Calculated properties

Formula  Space group  System  Method  Remark  Result
NbTaK2O6  Pm  (001) biaxial strain, ε = -1.5%  DFT (PBEsol)  -  total energy per atom referenced to zero strain 5.887 meV per atom; mean in-plane stress σ_∥ (positive = tensile) -5.170 GPa
Mo2NbTa  P2/m  +3.6% uniaxial deformation along [100], cell otherwise fixed  DFT (PBE)  -  calculated E_g 0.00 eV
Al2Se2Te  R-3m  -  PBE+D3  -  heat of formation -0.66 eV/atom
CdTeO4  F-43m  at 1.5 GPa  r2SCAN meta-GGA  -  unit-cell parameter a 9.009 Å; crystallographic density D_x 2.761 g cm⁻³; average distance from each atom to its closest neighbor 1.847 Å; Te-site bond length averaged over the 4 nearest neighbours 1.795 Å
SnAl3La2  Pmm2  -  PET-OMat-S (machine-learned potential)  -  heat of formation -0.56 eV/atom
Cd2PCl  P3m1  -  PBE+D4  -  heat of formation -0.36 eV/atom
MoV2NbS6  R3  -  DFT (PBEsol)  -  crystallographic density D_x 4.991 g cm⁻³; average distance from each atom to its closest neighbor 2.357 Å; unit-cell parameter a 5.656 Å; unit-cell parameter c 17.40 Å; S-site bond length averaged over the 4 nearest neighbours 2.390 Å
ZnMgSe2  P3m1  -  DFT (PBE)  without LO-TO splitting  highest Γ-point phonon frequency 309 cm⁻¹